When AuAl (phase not stated) is measured, the band gap is 0 eV (metallic, no gap).
Task: estimate the DFT-PBEsol result for AuAl [P213].
Answer: theoretical energy gap 0.00 eV

Task: estimate the DFT-r2SCAN result for SnTaZr2 [#63].
Answer: theoretical energy gap 0.00 eV

In the lab, unstrained Sb (amorphous) shows a band gap of 0.1 eV.
Q: What does DFT-r2SCAN give for rhombohedral Sb (-3% biaxial strain in the (10-10) plane)?
A: The theoretical energy gap is 0.00 eV.

Task: estimate the DFT-r2SCAN result for MoZrHf2N4 [#47].
Answer: theoretical energy gap 0.00 eV

Q: What does Hartree-Fock give for LaLi2AgP2 [#164] (+1.5% uniaxial strain along [0001])?
A: The theoretical energy gap is 5.91 eV.

Task: estimate the DFT-HSE06 result for Sn4CuPd2 [#166] (+1.6% biaxial strain in the (10-10) plane).
Answer: theoretical energy gap 0.00 eV

Q: What does DFT-HSE06 give for B2AsP [#8]?
A: The theoretical energy gap is 1.72 eV.

Task: estimate the DFT-PBEsol result for InAlY2O6 [#8].
Answer: theoretical energy gap 2.76 eV

Task: estimate the MS2 result for CaSnTe2 [P4/mmm] (remark: doubtful: the gap is so narrow that the bands may be crossed or inverted).
Answer: theoretical energy gap 0.12 eV

Q: What does DFT-HSE06 give for RhSrKH6 [#216] (+3% biaxial strain in the (110) plane)?
A: The theoretical energy gap is 4.25 eV.

Q: What does SCAN+rVV10 give for AuAg2MnS4 [#121] (-0.5% biaxial strain in the (001) plane)?
A: The theoretical energy gap is 0.00 eV.

Task: estimate the DFT-HSE06 result for InNb2 [#139].
Answer: theoretical energy gap 0.00 eV

Q: What does WC give for Pt2YBa [#38]?
A: The theoretical energy gap is 0.00 eV.

Q: What does DFT-r2SCAN give for Y2H2SOSe2 [Pm]?
A: The theoretical energy gap is 2.04 eV.

Task: estimate the GW (G₀W₀@PBEsol) result for Li2TlGaSe4 [I-4].
Answer: theoretical energy gap 2.25 eV

Task: estimate the r²SCAN0 result for Ga2In2S3Se [#160] (+2% biaxial strain in the (0001) plane).
Answer: theoretical energy gap 2.16 eV

Task: estimate the DFT-HSE06 result for SnInAgTe3Se [#1].
Answer: theoretical energy gap 1.39 eV

Q: What does RS-DDH give for SrSiO3 [Pm-3m] (-2.4% uniaxial strain along [110], other dimensions held)?
A: The theoretical energy gap is 5.74 eV.

Task: estimate the MVS result for ZnRh2Ba2 [#166].
Answer: theoretical energy gap 0.00 eV

Task: estimate the SOGGA11 result for Sn2GeSe3 [P3m1] (+1.6% biaxial strain in the (11-20) plane) (remark: doubtful).
Answer: theoretical energy gap 0.00 eV

In experiments on unstrained Ga2O3 (monoclinic, C2/m), the band gap is 4.9 eV.
Q: What does DFT-HSE06 give for beta-Ga2O3 [C2/m] (-0.8% uniaxial strain along [100])?
A: The theoretical energy gap is 4.13 eV.

Q: What does QSGW give for NbAlO4 [#65]?
A: The theoretical energy gap is 4.16 eV.

Q: What does HSE06+D3(BJ) give for AsF3 [#33] (at 4.5 GPa)?
A: The theoretical energy gap is 6.50 eV.

Q: What does HISS give for MnFr2I2Cl4 [#139]?
A: The theoretical energy gap is 1.42 eV.

Task: estimate the DFT-HSE06 result for PbBaC4N4S4 [#5].
Answer: theoretical energy gap 3.86 eV

Q: What does RS-DDH give for Cs2TeCl4Br2 [#139]?
A: The theoretical energy gap is 3.89 eV.

Task: estimate the DFT-HSE06 result for Al5P2As2Sb [#119].
Answer: theoretical energy gap 1.59 eV

Q: What does AM05 give for Mg2HgZn2S5 [R3m]?
A: The theoretical energy gap is 1.32 eV.

Task: estimate the HSE06+D3 result for PbGa2Br6 [#146] (-3% biaxial strain in the (0001) plane).
Answer: theoretical energy gap 3.59 eV

Q: What does DFT-PBEsol give for Co2TaSi2 [Fmmm]?
A: The theoretical energy gap is 0.00 eV.

Task: estimate the DFT-PBEsol result for RuCo4Al5 [P4/mmm].
Answer: theoretical energy gap 0.00 eV

Q: What does DFT-HSE06 give for ScTi3N4 [Cmmm]?
A: The theoretical energy gap is 0.00 eV.